DFT results

Crystal & Space group & Case & Method & Result \\
\hline
GdPdBi & - & thin film exposing the (110) face, roughly 12 angstroms thick & r²SCAN & work function 3.6 eV \\
Zn2GeO4 (zinc orthogermanate) & No. 141 & Ga atom occupying a Ge lattice site (Ga_{Ge}), site fraction 1/4 & r²SCAN & unit-cell parameter a 5.897 Å; c lattice constant 8.394 Å; average nearest-neighbor distance at the 4-coordinate dopant site 1.875 Å; relative change in volume per atom 0.441 % \\